First-principles data

dielectric-dependent range-separated hybrid r2SCAN predicts that Sb on S's site in free-standing monolayer 1T-PtS2 (remark: such values missed their lab check) has a transition level above valence band (+1/0) of 0.63 eV, a transition level below conduction band (+1/0) of 2.53 eV, a transition level relative to the vacuum level (+1/0) of -6.64 eV, a transition level above valence band (0/-1) of 1.51 eV, a transition level below conduction band (0/-1) of 1.65 eV and a transition level relative to the vacuum level (0/-1) of -5.75 eV.

rev-vdW-DF2 on r2SCAN+rVV10 geometries predicts that the reaction Si-C + HBr → Si-Br + H-C of one molecule with one Si-C bond in amorphous silicon oxycarbide with 9% C and no H (modelled as Si42C10O64) (at one 1.97 Å bond picked for a low product, with the attacked Si bonded to 3 O and 1 C, and the leaving C to 4 Si at angles of 100°, 110° and 111° to the bond) (remark: barely checked against measurements; the glass is a bond-switching model; other bonds change too; probably about 0.2 eV too low, to judge by coupled cluster on molecules; the highest of 2 saddles; a higher saddle may lie on the way) has a transition-state energy (relative to the free gas and the empty glass) of 1.34 eV and an activation barrier (from the molecule's lowest state beside the bond) of 1.78 eV.

DD-RSH-CAM + a hydrogenic model with r2SCAN's band mass predicts that the Li interstitial (Li$_{i}$) in gamma-indium monoselenide (R3m) (remark: a lower state may be missing; this method missed its lab check) has a transition level above valence band (+1/0) of 1.43 eV and a transition level below conduction band (+1/0) of 0.02 eV.

r2SCAN meta-GGA gives a substitutional Si impurity at the Hf site complexed with the O self-interstitial (Si$_{Hf}$–O$_{i}$) in polar orthorhombic hafnium oxide (Pca2$_{1}$) (charge -2, at a 3-fold site of O, C1 symmetry, local vibrational mode: the highest of 3 found about its light atoms, mainly a stretch of Si-O) a share of the mode's kinetic energy (on the defect's O) of 0.53, a share of the mode's kinetic energy (on the defect's Si) of 0.22, a share of the mode's kinetic energy (on an O 2.44 Å from the defect's O) of 0.07, a share of the mode's kinetic energy (on an O 2.46 Å from the defect's O) of 0.05 and a share of the mode's kinetic energy (on an O 1.68 Å from the defect's Si) of 0.02.

HSE06 hybrid DFT predicts that a substitutional P impurity at the Pb site (PPb) in galena (lead sulfide) (Fm-3m) has a distance from the P atom to its nearest neighbour, S (charge +1) of 2.14 Å and a displacement of the P atom from the lattice site (charge +1) of 0.57 Å.

optB88-vdW//rev-vdW-DF2 predicts that the reaction RuF5* → RuF4* + F* on Ru(0001) precovered with 4.9 C2H5 per nm² (1.02 nm² cell) (remark: the same calculation in rev-vdW-DF2 missed its lab check on clean surfaces' barriers; the layer has a lower arrangement that the search missed; the search may have missed a lower arrangement of the layer; further bonds break past the saddle) has an energy of the transition state less that on the clean surface, both relative to the gas of -0.15 eV.

r2SCAN on HSE06 geometries gives a substitutional Mn impurity at the Mg site (MnMg) in MgO (magnesium oxide) (charge 0, spin 5/2, about Oh symmetry, nucleus: Mg with 6 O at 2.06 to 2.11 Å, 4.22 Å from the atom with the most spin, mean of 6 alike) (remark: the isotropic part lacks core polarization) an isotropic ²⁵Mg hyperfine coupling a of -0.47 MHz and an axial ²⁵Mg hyperfine coupling b (A∥ = a + 2b) of -0.09 MHz.

r2SCAN meta-GGA predicts that a substitutional Be impurity at the Ga site complexed with the Be interstitial (Be$_{Ga}$–Be$_{i}$) in GaN (gallium nitride) (charge +1, Cs symmetry, local vibrational mode: the 6th highest of 10, in a phonon gap) (remark: its lab check passed, but had no case like this) has an isotope shift of the harmonic wavenumber (¹⁵N in place of ¹⁴N at an N 1.79 Å from the defect's Be) of -8.7 cm-1.

r2SCAN+rVV10//rev-vdW-DF2 gives AlH(CH3)2 adsorbed on Al-terminated θ-CuAl2(001) precovered with 1.1 iPr-amd per nm² (1.83 nm² cell, iPr-amd: N,N'-diisopropylacetamidinate) (remark: the same calculation in rev-vdW-DF2 missed its lab check on clean surfaces) an adsorption energy (negative if bound) of -1.74 eV.

DFT (PBEsol) gives a single Mg adatom on Si(100)-(2×1), with one OH and one H on each dimer, and every OH on the same side of the row (remark: the same calculation in r2SCAN+rVV10 missed its lab check on metal adatoms; the adatom is only metastable, as it can react with the surface) an adsorption energy from the free atom (negative if bound) of -0.991 eV.

RPBE predicts that an ordered alloy with Ti substituting for 1 of 16 Mo atoms in Mo (molybdenum) (Im-3m) (Mo$_{15}$Ti cell in Pm-3m, no net charge, uniaxial-stress tension in [100], other stress components zero) has a true tensile stress (at 1% tensile strain) of 3.38 GPa, a true tensile stress (at 2.5% tensile strain) of 8.11 GPa, a true tensile stress (at 5% tensile strain) of 15.1 GPa, a true tensile stress (at 7.5% tensile strain) of 20.9 GPa, a true tensile stress (at 10% tensile strain) of 25.1 GPa and a true tensile stress (at 12.5% tensile strain) of 27.1 GPa.

HSE06 hybrid DFT gives a polar-face SiO$_{2}$/4H-SiC structure with one C atom near the interface replaced by O (SiO$_{2}$ on C-face 4H-SiC(000-1), interface 2, 3.6 Å deep in the 4H-SiC, site with 4 Si neighbours) (remark: one site in one model) a net spin moment (charge state 0) of 0.00 μB, a length of the O atom's shortest bond, to Si (charge state 0) of 1.806 Å and an intrinsic atomic orbital (IAO) charge of the O atom (charge state 0) of -0.79 e.

r2SCAN+rVV10 predicts that the reaction O-Fe(C5H5)* + H2S → O-Fe(SH)* + CpH (co-reactant's ligand exchange; following O-H* + FeCp2 → O-Fe(C5H5)* + CpH; the grafted Fe is bonded to one O and one OH of the surface) on α-cristobalite SiO$_{2}$(101) surface with a single-silanol density of 4.9 nm⁻² (1.63 nm² surface cell) has a H-C distance at the transition state (a bond that the reaction forms) of 1.48 Å, a Fe-S distance at the transition state (a bond that the reaction forms) of 2.41 Å, a S-H distance at the transition state (a bond that the reaction breaks) of 1.61 Å, a Fe-C distance at the transition state (a bond that the reaction breaks, shortest of 5) of 2.22 Å, a Fe-C distance at the transition state (a bond that the reaction breaks, longest of 5) of 3.04 Å and a lower bound on the transition state's imaginary frequency of 816 cm-1.

HSE06 on r2SCAN geometries gives an O atom (bonded to 3 In and 1 Zn; 3.31 Å from the defect) at an O vacancy holding one H (charge -1; as H on metal; the missing O was bonded to 3 In; nearest metals In at 1.9 Å, In at 2.0 Å, In at 2.7 Å, Zn at 3.0 Å and Zn at 3.1 Å) in amorphous indium zinc oxide with an atomic In:Zn ratio of 2:1 (remark: such values missed their lab check; a learned potential made the glass; it may ionize in a larger cell; metals trap two of the electrons, and in HSE06 such forms are almost never as stable as charge +1) a quadrupole coupling C_Q of ¹⁷O of 3.29 MHz.

DFT (PBEsol) gives the Si interstitial (Si$_{i}$) in c-boron nitride (charge state +2) (remark: from a small supercell, whose images affect the defect strongly) an on-site force constant of Si (softest direction) of 39.0 eV/Å², an on-site force constant of Si (intermediate direction) of 44.2 eV/Å² and an on-site force constant of Si (stiffest direction) of 47.5 eV/Å².

DFT (PBEsol) gives RuSi (Pm-3m) (under a constant hydrostatic pressure of 8 GPa, in shear on (110) along [001], other stresses relaxed, stress and strain counted from the hydrostatic state) a true shear stress (at 1.4% shear strain) of 1.28 GPa, a true shear stress (at 3.5% shear strain) of 3.46 GPa, a true shear stress (at 7% shear strain) of 7.48 GPa and a true shear stress (at 10.5% shear strain) of 11.3 GPa.

r2SCAN+rVV10 with HSE06 band edges gives a substitutional Sc impurity at the Sb site (ScSb) in stibnite antimony trisulfide (Pnma) (4c Wyckoff site, 5 S neighbors, mean distance 2.70 Å) (remark: such peaks were too low in GaN) an emission peak if radiative (hole capture at charge -2) of 0.71 eV.

DD-PBE0 on HSE06 geometries gives Co on Ti's site in anatase TiO2 (I41/amd) (charge -2, spin 3/2, about C2 symmetry, nucleus: O with 2 Ti at 1.83 to 1.91 Å and 1 Co at 2.03 Å, 2.03 Å from the atom with the most spin, mean of 2 alike) an isotropic ¹⁷O hyperfine coupling a of -15.8 MHz, an axial ¹⁷O hyperfine coupling b (A∥ = a + 2b) of -1.89 MHz, a quadrupole coupling eQVzz/h of ¹⁷O of -1.03 MHz and a net spin on the atom (in its Voronoi cell) of 0.031 electrons.

binary-encounter-Bethe (BEB) theory on G0W0 levels//ωB97X-D3(BJ) gives gaseous SeO(OH)2 (name: dihydroxooxoselenium) (remark: not checked against measurements) an electron energy at the peak of the ionization cross section of 89 eV.

r2SCAN meta-GGA predicts that an In atom (bonded to 4 O; to 5 O without the defect; 2.29 Å from the defect) at an O vacancy (charge 0; the missing O was bonded to 2 In and 1 Ga; nearest metals In at 1.4 Å, In at 2.3 Å, Ga at 2.4 Å, In at 3.1 Å and Zn at 3.2 Å) in melt-quenched amorphous InGaZnO$_{4}$ (quench rate 3 K/ps) (remark: such values missed their lab check, which had only other elements; a learned potential made the glass) has a quadrupole coupling C_Q of ¹¹⁵In of -183 MHz and a field-gradient asymmetry η of 0.66.

r2SCAN+rVV10//rev-vdW-DF2 predicts that dissociation of adsorbed SiH$_{3}$Cl into SiH$_{3}$* and Cl* on Si-terminated MoSi$_{2}$(112) (tetragonal phase) bearing 1.8 C$_{6}$H$_{6}$ per nm² (surface cell area 1.65 nm²) (remark: the same calculation in rev-vdW-DF2 missed its lab check on clean surfaces' barriers) has an activation barrier from the adsorbed reactant of 0.76 eV and an energy of the transition state relative to the gas-phase reactant of 0.34 eV.

r2SCAN+rVV10 predicts that the reaction Si-CH3 + CH3OH → Si-OCH3 + CH4 of one molecule with one Si-CH3 bond in Si$_{22}$C$_{22}$O$_{33}$H$_{66}$ supercell representing low-k OSG (SiCOH) with one terminal methyl per Si (avg. over 3 typical bond sites) (remark: this method missed its lab check on reaction energies; the glass is a bond-switching model) has a reaction energy (from the free gas and the empty glass, with the by-product removed to the gas, negative if favourable) of -1.26 eV.

r2SCAN meta-GGA gives an O atom (bonded to 3 In and 1 Ga; 3.46 Å from the defect) at interstitial H (charge -1; as a hydroxyl; nearest metals In at 2.5 Å, In at 2.6 Å, In at 2.8 Å, In at 3.0 Å and In at 3.3 Å) in amorphous indium gallium oxide with an atomic In:Ga ratio of 3:1 (remark: such values missed their lab check; a learned potential made the glass; it may ionize in a larger cell; metals trap two of the electrons, and in HSE06 such forms are almost never as stable as charge +1) a quadrupole coupling C_Q of ¹⁷O of 1.81 MHz and a field-gradient asymmetry η of 0.68.

binary-encounter-Bethe (BEB) theory on G0W0 levels//ωB97X-D3(BJ) gives gaseous SnH2(C2H4) (name: (ethylene)dihydridotin) (remark: not checked against measurements) a total electron-impact ionization cross section at 10 eV of 0.713 Å², a total electron-impact ionization cross section at 12 eV of 1.78 Å², a total electron-impact ionization cross section at 15 eV of 3.48 Å², a total electron-impact ionization cross section at 20 eV of 6.22 Å², a total electron-impact ionization cross section at 30 eV of 9.55 Å² and a total electron-impact ionization cross section at 50 eV of 11.5 Å².

PBEsol ΔSCF on r2SCAN geometries gives Ag on Cd's site next to Cl on Te's site in zinc-blende CdTe (F-43m) (charge 0, atom: Te with 1 Ag at 2.71 Å and 3 Cd at 2.80 to 2.82 Å, 2.7 Å from the defect) (remark: such values missed their lab check, which had only other elements) a core-level Te 3d binding-energy shift (relative to the perfect crystal) of -0.16 eV.

DFT (PBEsol) gives silver cluster containing 4 atoms, supported on rhodium(111) (unreacted with the surface) (remark: the same calculation in r2SCAN+rVV10 missed its lab check) an energy of the heaped or upright form less the flat-lying form of 0.80 eV.

r2SCAN meta-GGA predicts that interstitial oxygen in amorphous indium gallium zinc oxide (In:Ga:Zn = 4:1:1) (at a site where it rests at charge 0 as a peroxide ion, with O bonded to Ga at 2.00 Å, In at 2.26 Å, Zn at 2.30 Å, and O bonded to Zn at 1.99 Å, Ga at 2.03 Å, In at 2.28 Å) (remark: a learned potential made the glass; not checked against measurements, and a related check on crystals missed; a single hole may be bound too weakly; one site in one model; includes a lasting rearrangement of the glass) has a transition level below conduction band (0/-1) of 1.08 eV, a transition level below conduction band (-1/-2) of 0.63 eV, a transition level above valence band (0/-1) of 0.26 eV and a transition level above valence band (-1/-2) of 0.71 eV.

r2SCAN with HSE06 band edges gives interstitial Pt in Ta3N5 (Cmcm) (with the pure elements as reservoirs) (remark: a lower state may be missing; not checked against measurements) a formation energy with Fermi level in mid gap of 1.11 eV and a most stable charge with Fermi level in mid gap of 2 e.

r2SCAN+rVV10 predicts that the etch step (*Ge)2GeCl2 + Cl(g) → (*Ge)GeCl3 + *Ge• (Cl• breaking the Ge-Ge back bond; once the site has reacted with 1 HCl) on mono-H-terminated Ge(111), one H per top-layer Ge (1.25 nm² surface cell) (remark: its electronic state is in doubt) has a Ge-Cl distance at the transition state (a bond that the reaction forms) of 2.23 Å, a Ge-Ge distance at the transition state (a bond that the reaction breaks) of 3.01 Å and a lower bound on the transition state's imaginary frequency of 38 cm-1.

HSE06 hybrid DFT gives a substitutional Ga impurity at the Al site complexed with an O vacancy (GaAl–VO) in theta-alumina (C2/m) (charge -1, spin 1/2, on the Al site with 4 O at a mean 1.77 Å and the O site with 3 Al at a mean 1.79 Å, about C1 symmetry, nucleus: Ga with 3 O at 1.91 to 1.99 Å and 1 Al at 2.42 Å, part of the defect, 3.11 Å from the atom with the most spin) (remark: the isotropic part lacks core polarization) a principal ⁶⁹Ga hyperfine value (smallest in size) of 1897 MHz, a principal ⁶⁹Ga hyperfine value (middle in size) of 1924 MHz and a principal ⁶⁹Ga hyperfine value (largest in size) of 2032 MHz.

ωB97M-V/SMD//B3LYP-D4 with 12 explicit outer waters gives the combined e⁻ and H⁺ addition to [VOF$_{5}$]²⁻ forming [VF$_{5}$(OH)]²⁻ in aqueous solution (remark: the method's mean absolute error on like measurements is 0.19 V) a standard reduction potential vs SHE of 0.99 V.

TASK gives F interstitial near the amorphous SiO$_{2}$/amorphous InGaZnO$_{4}$ interface (1.7 Å inward from interface 2 in amorphous InGaZnO$_{4}$, bonded to 1 Ga + 1 Zn at q = +1 and to 1 In + 1 Zn at q = -1) (remark: one site in one model; shallow levels aren't counted; its depth differs with its charge) a stable charge across the gap of amorphous InGaZnO4 of -1 e.